Formula & Symmetry & System & Method & Remark & Result & expt. \\
\hline
orthorhombic Ca2AgZn3Sn4 & C222 & bismuth-for-tin substitution (site 3 of 3), 1 in 12 & HSE06 & - & density of states within about 0.4 eV of the Fermi energy 0.186 states/eV per atom & - \\
tetragonal Ru6CoAg & P4/mmm & - & r2SCAN & - & lattice parameter a 3.774 Å; c-axis lattice parameter 7.580 Å & - \\
α-TeO2 & P4_12_12 & iridium-for-tellurium substitution, 25% Ir & r2SCAN & - & lattice parameter a 4.835 Å; c-axis lattice parameter 6.885 Å; average distance from the impurity site to the 4 nearest atoms 1.993 Å; relative change in mean atomic volume -11.01 % & - \\
ZnSb2 & P43212 & (100) surface, 8.9 Å film & HSE06 & - & calculated lowest direct band-gap energy E_dir 1.430 eV & - \\
MnO2 & - & (001) film, about 10 Å thick, with Se for the outermost O & PBEsol & - & work function Φ 5.32 eV & - \\
HfTi3C2Si2 & Pm & neutral C vacancy (next to 1 Hf and 5 Ti), 32-atom cell & PBEsol & - & density of states within about 0.4 eV of the Fermi energy 0.529 states/eV per atom & - \\
orthorhombic Nb3CoRu2Si3 & Amm2 & - & PBEsol & - & mean atomic volume 14.0 Å^3/atom & - \\
(100) tetragonal MoAl4 surface & I4/m & 6.5 Å film & TM & - & work function Φ 4.64 eV & - \\
monoclinic TiAu9 & C2/m & - & PET-OMat-S (machine-learned potential) & - & formation energy -0.15 eV atom⁻¹ & - \\
Mn3FeB4 & Pm & Cr substituting for Fe, 1 in 4 & PBEsol & - & density of states within about 0.4 eV of the Fermi energy 0.630 states/eV per atom; spin polarisation of the electronic states near the Fermi level 7.92 %; net spin magnetic moment per cell 26.29 Bohr magnetons; largest single-site spin moment (m_max) 1.775 Bohr magnetons & - \\
HfV2O6 & C2/m & (110) surface, 12.9 Å film & HISS & - & net spin moment 0.22 μB per atom & - \\
tetragonal MnAgIn2Te4 & I-42m & cadmium-for-indium substitution, 1 in 8 & PBEsol & - & density of states within about 0.4 eV of the Fermi energy 0.285 states/eV per atom; spin polarisation of the electronic states near the Fermi level -67.53 %; net spin magnetic moment per cell 17.32 Bohr magnetons; largest single-site spin moment (m_max) 3.989 Bohr magnetons & - \\
cubic ZrNiCuAl & F-43m & - & vdW-DF-cx & - & density of states within about 0.2 eV of the Fermi energy 0.449 states/eV per atom; mean carrier speed at the Fermi energy 3.764 10⁵ m/s & - \\
rhombohedral BiGaO3 & R-3 & sulfur-for-oxygen substitution, 1 in 24 & r2SCAN & - & ΔE_sub 2.22 eV & - \\
TiSnS3Se & - & neutral sulfur vacancy (site 4 of 6) in a sheet, 36-atom cell & PBEsol & doubtful: the moment doesn't fit the electron count, so bands are partly filled on this k-mesh & net spin magnetic moment per cell 1.479 Bohr magnetons; largest single-site spin moment (m_max) 0.311 Bohr magnetons & - \\
Rb2MgFeH6 & P-3m1 & (11-20) surface, 11.9 Å film & r2SCAN & - & γ_surf 0.36 J m⁻² & - \\
tetragonal Nb3Ru4Cu & I4/mmm & - & HSE06 & - & density of states within about 0.2 eV of the Fermi energy 0.190 states/eV per atom & - \\
LaCrS3 & Pnma & (010) surface, 7.5 Å film & HSEsol & - & valence band maximum below the vacuum level 6.04 eV & - \\
trigonal ordered In0.25Ga0.75Te0.75S0.25 & P3m1 & neutral indium antisite on the sulfur site, 32-atom cell, from the pure elements & LDA & doubtful: it includes the strain energy of another functional's geometry & E_f 2.72 eV & - \\
(010) monoclinic Ca6S5 surface & C2/m & 11.9 Å film & HSE06 & - & calculated band gap Eg 1.46 eV & - \\
orthorhombic P2S3 & Pmn2_1 & nanosheet, 2 layers & MACE-MPA-0+D3(BJ) (machine-learned potential) & - & cleaving energy 0.17 J m⁻² & - \\
cubic Ni2GeO4 & Fd-3m & indium-for-nickel substitution, 1 in 8 & r2SCAN & - & ΔE_sub 0.86 eV & - \\
akimotoite (MgSiO3) & R-3 & - & HSE06+SOC & - & calculated largest energy gap near the Fermi level 8.219 eV; calculated occupied-unoccupied gap 8.219 eV & MgSiO3 (enstatite, Pbca): band gap = 8.8 eV (300 K, normal-incidence specular reflectance) \\
wolframite InNbO4 & - & lithium-for-indium substitution, 1 in 8 & PBEsol & doubtful: the cell isn't fully relaxed & ΔE_sub 3.63 eV & - \\